{"formula": "Ba2Cu2O3", "sg": "C2/m, No. 12", "xc": "r2SCANh", "ΔHf [eV/atom]": -1.86}
{"formula": "gallium(II) sulfide", "sg": "R-3m, No. 166", "xc": "a calculation of effective masses (r2SCAN on HSE06+D3's structure, without spin-orbit coupling)", "splitting between the top two valence bands at the VBM [eV]": 1.70}
{"formula": "Mg3TaIr4", "sg": "Im-3m", "xc": "r²SCAN", "net magnetization [μ_B/atom]": 0.00}
{"formula": "MgZr2O5", "sg": "Cmcm", "xc": "Boltzmann equation in r2SCAN", "fractional contribution of intermode tunnelling to κph at T = 300 K from the phonon Boltzmann equation in r2SCAN [%]": 4.73, "κL,max/κL,min at 300 K (r2SCAN, BTE)": 1.29, "lattice thermal conductivity along the least conductive direction at 300 K (BTE, r2SCAN) [W/(m·K)]": 8.06, "mean relative phonon linewidth at 300 K (r2SCAN) [%]": 2.6, "Tr(κL)/3 at 300 K from DFT (r2SCAN) and the Boltzmann transport equation [W/(m·K)]": 9.50}
{"formula": "Al2Ir2O7", "sg": "I-4m2, No. 119", "xc": "r²SCAN", "ΔHf [eV/atom]": -1.58}
{"formula": "K5Li3Ti8O8(AsO4)8", "sg": "P1", "xc": "r2SCANh", "calculated electronic band gap [eV]": 4.61}
{"formula": "TaNi5Cu2", "sg": "I4/mmm, No. 139", "case": "(116) surface, no spin", "xc": "r²SCAN", "specific surface energy [J/m²]": 2.30}
{"formula": "LiCaSb", "sg": "Pnma", "xc": "HSE", "calculated electronic band gap [eV]": 1.22}
{"formula": "B1 yttrium nitride", "xc": "r²SCAN", "hole effective mass in the lightest direction [m₀]": 0.51, "largest principal effective mass of holes [m₀]": 0.51, "depth of the highest opposite-spin valence state below the valence band maximum [eV]": 0.00, "splitting between the top two valence bands at the VBM [eV]": 0.00, "ratio of the r2SCAN band gap to the average electron effective mass [eV/mₑ]": 2.61}
{"formula": "Hg3BeTe4", "sg": "P-43m, No. 215", "xc": "r²SCAN", "calculated density [g/cm3]": 7.29, "formation energy with respect to competing phases [meV/atom]": 32}
{"formula": "Sc2SbTe", "sg": "P63/mmc", "xc": "Meep, on r2SCAN+rVV10", "polarization extinction ratio (PER) of the wire grid at 365 nm [dB]": 24.7, "wire grid polarizer transmission (365 nm) [%]": 66}
{"formula": "Ag2CdGeS4", "sg": "I-4", "xc": "HSE", "calculated electronic band gap [eV]": 1.95, "measured": "Ag2CdGeS4 (orthorhombic, Pna2_1, Pna21): band gap = 2.32 eV"}
{"formula": "hafnium monoboride", "sg": "Cmcm, No. 63", "xc": "r²SCAN", "compression modulus [GPa]": 203}
{"formula": "Mg2Zr5O12", "sg": "P-1, No. 2", "xc": "r2SCAN+rVV10", "G [GPa]": 78, "Young's modulus of elasticity [GPa]": 204}
{"formula": "LaHf3N4", "sg": "P63/mmc, No. 194", "xc": "r²SCAN", "net magnetization [μ_B/atom]": 0.00}
{"formula": "Ra5CrN5", "sg": "C2/m, No. 12", "xc": "Boltzmann equation in r2SCAN+rVV10", "fractional contribution of intermode tunnelling to κph at T = 300 K from the phonon Boltzmann equation in r2SCAN [%]": 6.09, "κL,max/κL,min at 300 K (r2SCAN, BTE)": 2.53, "lattice thermal conductivity along the least conductive direction at 300 K (BTE, r2SCAN) [W/(m·K)]": 1.10, "mean phonon Γ/ω at 300 K (r2SCAN BTE) [%]": 2.53, "direction-averaged lattice thermal conductivity κL at 300 K from dispersion-corrected r2SCAN [W/(m·K)]": 2.13}